| compound | case | theory | remark | log10(k/s⁻¹) from the adsorbed state at 250 °C |
|---|---|---|---|---|
| amorphous SiO2 with 4.1 OH per 100 Å² of surface | reaction O-[C3H9Si]* + ZnEt2 → O-ZnEt* + [C3H9Si]Et (ZnEt2 = diethylzinc) at a full inhibitor layer of (dimethylamino)trimethylsilane (bound by SiMe3(NMe2) + H* → SiC3H9* + C2H7N; 2.8 per nm²), 1.45 nm² cell, gas at 10 Pa | transition-state theory on optB88-vdW//r²SCAN+rVV10 | not checked against measurements; one patch of a glass that a learned potential made; the slab has a lower form; with estimated vibrations | -9.5 |